Computed values

At the transition-state theory on rev-vdW-DF2//r2SCAN+rVV10 level, the reaction [C6H6N]* + Hf(NO3)4 → NO3* + [C6H6N]Hf(NO3)3 at a full inhibitor layer of aniline (bound by aniline + OH* → C6H6N* + H2O; 4.2 per nm²) on OH-terminated amorphous HfO2 (6.7 OH nm⁻²) (surface cell area 1.19 nm², p = 10 Pa) (remark: not checked against measurements; one patch of a glass that a learned potential made; with estimated vibrations) shows an Arrhenius activation energy of the gaseous product's desorption step, 250 °C of 1.38 eV and a log10 k_des (k_des in s⁻¹) for the gaseous product at 250 °C of 8.0.
According to rev-vdW-DF2//r2SCAN+rVV10, tetrakis(dimethylamido)hafnium adsorbed on a full inhibitor layer of p-toluidine (bound by toluidine → C7H8N* + ½ H2; 1.9 per nm²) on bare Ru(0001) (1.57 nm² cell) (remark: not checked against measurements) has a molecular adsorption energy (negative if bound) of -0.72 eV.
At the rev-vdW-DF2//r2SCAN+rVV10 level, the reaction Mo(PhEt)2 → Mo(PhEt)* + PhEt (Mo(PhEt)2 = bis(ethylbenzene)molybdenum) on amorphous SiO2 with 4.1 F per nm² (1.45 nm² cell) (remark: not checked against measurements; a structure isn't fully relaxed; one patch of a glass that a learned potential made; the slab has a lower form) shows a ΔE_r for non-interacting reactants going to non-interacting products of 3.14 eV and an energy of the separated products relative to the separated reactants, with surface annealing of 2.68 eV.
At the optB88-vdW//r2SCAN+rVV10 level, the reaction CHO2* + H2 → HCOOH + H* at a full inhibitor layer of HCOOH (bound by HCOOH → CHO2* + ½ H2; 7.4 per nm²) on pristine W(110) (1.48 nm² surface unit cell) (remark: r2SCAN+rVV10 missed its lab check on layers' densities and losses; a higher saddle may lie on the way) shows a reaction barrier from the adsorbed state of 1.04 eV and a TS energy relative to separated reactants of 0.92 eV.
At the transition-state theory on r2SCAN+rVV10 level, diethylzinc adsorbed on a full inhibitor layer of butanethiol (bound by BuSH → C4H9S* + ½ H2; 5.6 per nm²), less one molecule per cell, on bare TiN(100) (1.78 nm² cell) (remark: not checked against measurements; the reference layer relaxed to a lower form; with estimated vibrations) shows a log10 of the molecular desorption rate constant in s⁻¹ at 150 °C of 12.2.
According to transition-state theory on optB88-vdW//r2SCAN+rVV10, the reaction CoCp(CO)2 → Co(C5H5)(CO)* + CO* (CoCp(CO)2 = dicarbonyl(cyclopentadienyl)cobalt) at a full inhibitor layer of acetic acid (bound by AcOH → C2H3O2* + ½ H2; 6.7 per nm²), less one molecule per cell, on pristine Cu(111) (surface cell area 1.48 nm², p = 10 Pa) (remark: not checked against measurements; the inhibitors move aside, over an unknown barrier; with estimated vibrations) has a log10(k/s⁻¹) from the adsorbed state at 250 °C of -5.4.